At the DFT (r2SCAN) level, cubic Fe4Co4BeAl3Si4 in P-43m shows an atomic volume of 10.3 Å³/atom.

According to r²SCANh, rhombohedral ordered Mg0.5Cd0.5O in R-3m has an atomic volume of 11.1 Å³/atom.